Calculated properties

native oxide of Co metal (wurtzite CoO(0001) model, 5.7 bridging OH groups per nm²), inhibitor layer of acetic acid (bound by AcOH + OH* → C2H3O2* + H2O), 1.40 nm² surface unit cell by rev-vdW-DF2//r2SCAN+rVV10 (remark: r2SCAN+rVV10 missed its lab check on layers' densities and losses; this method nearly closes the oxide's gap) -> incremental reaction energy per molecule from 4.3 to 5 molecules per nm² -0.99 eV, incremental reaction energy per molecule from 5 to 5.7 molecules per nm² -0.87 eV
clean molybdenum (110) surface, ordered monolayer of the phosphonic acid C6H6F9O3P (R-PO(OH)2 → RPO3H* + ½ H2, R = 1H,1H,2H,2H-perfluorohexyl) by r2SCAN+rVV10 on rev-vdW-DF2 geometries (remark: not checked against measurements; a small difference, which magnifies errors) -> differential reaction energy per molecule from 2.38 to 2.86 molecules/nm² (negative = favorable) -3.3 eV, differential reaction energy per molecule from 2.86 to 3.58 molecules/nm² (negative = favorable) -3.3 eV
bare Cu(100), ordered monolayer of the thiol C10H5F17S (R-SH → RS* + ½ H2, R = 1H,1H,2H,2H-perfluorodecyl) by BEEF-vdW on rev-vdW-DF2 geometries (remark: not checked against measurements; without the metal adatoms that real thiolates bind; a small difference, which magnifies errors) -> differential reaction energy per molecule from 2.25 to 2.63 molecules/nm² (negative = favorable) -2.1 eV, differential reaction energy per molecule from 2.63 to 3.16 molecules/nm² (negative = favorable) -1.9 eV
methylated amorphous SiO2 with 2.8 × 10¹⁴ Si-CH3/cm² and 1.4 × 10¹⁴ OH/cm² (SiOCH model), inhibitor layer of dichlorodimethylsilane (bound by SiMe2Cl2 + H* → SiC2H6Cl* + HCl), 1.45 nm² surface unit cell by rev-vdW-DF2//r2SCAN+rVV10 (remark: r2SCAN+rVV10 missed its lab check on layers' densities and losses; another form might fill its gaps; one patch of a glass that a learned potential made; the slab may have a lower form; this layer may not form) -> incremental reaction energy per molecule from 0 to 0.7 molecules per nm² -0.40 eV, incremental reaction energy per molecule from 0.7 to 1.4 molecules per nm² 0.80 eV
bare wurtzite ZnO(10-10), ordered monolayer of the phosphonic acid C4H11O3P (R-PO(OH)2 → RPO3H* + H*, R = butyl, H* on a surface anion) by rev-vdW-DF2 (remark: not checked against measurements; a small difference, which magnifies errors; at one density or more, protons moved, so the layer isn't quite the equation's product) -> differential reaction energy per molecule from 2.39 to 2.98 molecules/nm² (negative = favorable) -3.3 eV
pristine W(110), inhibitor layer of trimethoxy(propyl)silane (bound by Si(nPr)(OMe)3 → SiC5H13O2* + CH2O* + ½ H2), 1.48 nm² surface unit cell by rev-vdW-DF2//r2SCAN+rVV10 (remark: r2SCAN+rVV10 missed its lab check on layers' densities and losses) -> incremental reaction energy per molecule from 0 to 0.7 molecules per nm² -2.58 eV, incremental reaction energy per molecule from 0.7 to 1.3 molecules per nm² -2.39 eV
hydroxylated m-ZrO2(-111) with 4.5 bridging OH/nm², inhibitor layer of 3-hexyne (bound by hexyne + H* → C6H11*), 1.33 nm² surface unit cell by rev-vdW-DF2//r2SCAN+rVV10 (remark: r2SCAN+rVV10 missed its lab check on layers' densities and losses; sensitive to the site; this layer may not form) -> incremental reaction energy per molecule from 0 to 0.8 molecules per nm² -1.78 eV, incremental reaction energy per molecule from 0.8 to 1.5 molecules per nm² -1.89 eV, incremental reaction energy per molecule from 1.5 to 2.3 molecules per nm² -1.71 eV, incremental reaction energy per molecule from 2.3 to 3 molecules per nm² -1.75 eV, incremental reaction energy per molecule from 3 to 3.8 molecules per nm² -0.89 eV
clean monoclinic HfO2(001), ordered monolayer of the thiol C12H26S (R-SH → RS* + H*, R = dodecyl, H* on a surface anion) by r2SCAN+rVV10 on rev-vdW-DF2 geometries (remark: not checked against measurements; a small difference, which magnifies errors; at one density or more, includes a rearrangement of the surface) -> differential reaction energy per molecule from 2.53 to 3.79 molecules/nm² (negative = favorable) -2.8 eV
bare monoclinic WO3(001), ordered monolayer of the alcohol C8H18O (R-OH → RO* + H*, R = octyl, H* on a surface anion) by rev-vdW-DF2 (remark: not checked against measurements; a small difference, which magnifies errors; at one density or more, protons moved, so the layer isn't quite the equation's product) -> differential reaction energy per molecule from 1.84 to 3.69 molecules/nm² (negative = favorable) -1.8 eV
bare TiN(100), ordered monolayer of the phosphonic acid C12H11O3P (R-PO(OH)2 → RPO3H* + ½ H2, R = biphenyl-4-yl) by BEEF-vdW on rev-vdW-DF2 geometries (remark: not checked against measurements; a small difference, which magnifies errors) -> differential reaction energy per molecule from 3.20 to 3.74 molecules/nm² (negative = favorable) -3.0 eV, differential reaction energy per molecule from 3.74 to 4.48 molecules/nm² (negative = favorable) -0.7 eV
a-Al2O3 slab with 7.2 surface OH per nm², inhibitor layer of imidazole (bound by imidazole → imidazole*), 1.11 nm² surface unit cell by optB88-vdW//r2SCAN+rVV10 (remark: r2SCAN+rVV10 missed its lab check on layers' densities and losses; one patch of a glass that a learned potential made; the slab has a lower form) -> incremental reaction energy per molecule from 0 to 0.9 molecules per nm² -1.58 eV
clean nickel (111) surface, ordered monolayer of the thiol C2H6S (R-SH → RS* + ½ H2, R = ethyl) by rev-vdW-DF2 (remark: not checked against measurements; a small difference, which magnifies errors) -> differential reaction energy per molecule from 3.85 to 4.81 molecules/nm² (negative = favorable) -1.7 eV, differential reaction energy per molecule from 4.81 to 5.50 molecules/nm² (negative = favorable) -1.8 eV
clean tantalum (110) surface, ordered monolayer of the phosphonic acid C8H19O3P (R-PO(OH)2 → RPO3H* + ½ H2, R = octyl) by r2SCAN+rVV10 on rev-vdW-DF2 geometries (remark: not checked against measurements; a small difference, which magnifies errors) -> differential reaction energy per molecule from 3.72 to 4.35 molecules/nm² (negative = favorable) -4.5 eV, differential reaction energy per molecule from 4.35 to 5.21 molecules/nm² (negative = favorable) -2.8 eV
bare Ru(0001), ordered monolayer of the alcohol C4H10O (R-OH → RO* + ½ H2, R = butyl) by rev-vdW-DF2 (remark: not checked against measurements; a small difference, which magnifies errors) -> differential reaction energy per molecule from 3.97 to 4.54 molecules/nm² (negative = favorable) -0.8 eV, differential reaction energy per molecule from 4.54 to 5.29 molecules/nm² (negative = favorable) -0.9 eV
OH-terminated disordered RuO2 layer on Ru(0001) at 3.8 OH/nm², modelling native ruthenium oxide, inhibitor layer of bis(dimethylamino)dimethylsilane (bound by SiMe2(NMe2)2 + H* → SiC4H12N* + C2H7N), 1.57 nm² surface unit cell by RPBE//r2SCAN+rVV10 (remark: r2SCAN+rVV10 missed its lab check on layers' densities and losses; its electronic state is in doubt; one patch of a glass that a learned potential made) -> incremental reaction energy per molecule from 0 to 0.6 molecules per nm² -0.22 eV, incremental reaction energy per molecule from 0.6 to 1.3 molecules per nm² -0.34 eV, incremental reaction energy per molecule from 1.3 to 1.9 molecules per nm² 0.71 eV, incremental reaction energy per molecule from 1.9 to 2.5 molecules per nm² 1.60 eV
clean cobalt (0001) surface, ordered monolayer of the thiol C2H6S (R-SH → RS* + ½ H2, R = ethyl) by optB88-vdW on rev-vdW-DF2 geometries (remark: not checked against measurements; a small difference, which magnifies errors) -> differential reaction energy per molecule from 3.81 to 4.76 molecules/nm² (negative = favorable) -1.8 eV, differential reaction energy per molecule from 4.76 to 5.44 molecules/nm² (negative = favorable) -1.5 eV
bare C54-TiSi2(001), inhibitor layer of (dimethylamino)trimethylsilane (bound by SiMe3(NMe2) → SiC3H9* + C2H6N*), 1.57 nm² cell by RPBE//r2SCAN+rVV10 (remark: r2SCAN+rVV10 missed its lab check on layers' densities and losses; the slab has a lower form) -> incremental reaction energy per molecule from 0 to 0.6 molecules per nm² 0.16 eV, incremental reaction energy per molecule from 0.6 to 1.3 molecules per nm² 0.55 eV
amorphous Si3N4 with 4.3 NH2 and 4.3 NH per nm², inhibitor layer of imidazole (bound by imidazole → C3H3N2* + H*, opening a bond of the surface), 1.16 nm² cell by r2SCAN+rVV10 (remark: this method missed its lab check on layers' densities and losses; one patch of a glass that a learned potential made; sensitive to the site; the slab has a lower form; this layer may not form) -> incremental reaction energy per molecule from 0 to 0.9 molecules per nm² -1.41 eV
clean iridium (111) surface, ordered monolayer of the carboxylic acid C19H38O2 (R-COOH → RCOO* + ½ H2, R = octadecyl) by r2SCAN+rVV10 on rev-vdW-DF2 geometries (remark: not checked against measurements; a thicker slab probably binds a little more strongly; a small difference, which magnifies errors) -> differential reaction energy per molecule from 3.93 to 4.49 molecules/nm² (negative = favorable) -3.2 eV, differential reaction energy per molecule from 4.49 to 5.24 molecules/nm² (negative = favorable) -0.3 eV